Formula & Case & Functional & Remark & Total integrated IR intensity of their stretching bands after the step (out-of-plane polarization) [km/mol] \\
\hline
β-Si3N4(0001) with 6.0 NH2 and 6.0 NH per nm² & those unreacted N-H bonds that were held in place (23 per cell) around the step N-H* + SiMe3Cl → N-SiMe3* + HCl, 1.5 nm² cell & finite-field PBEsol & not checked against measurements; the product may have lower forms; each bond is taken as a local mode & 218 \\
a-InGaZnO$_4$ (6.9 OH/nm²) & those unreacted O-H bonds that were held in place (5 per cell) around the step O-H* + O-Si(SiCl3)Cl2* → (O)2Si(SiCl3)Cl* + HCl (earlier: Si2Cl6 binds at O-H and loses Cl as HCl; SiCl3 = trichlorosilyl), 1.2 nm² surface cell & finite-field PBEsol & not checked against measurements; one small patch, and a learned potential made the glass; another conformer than in r2SCAN+rVV10; the product may have lower forms; each bond is taken as a local mode & 192 \\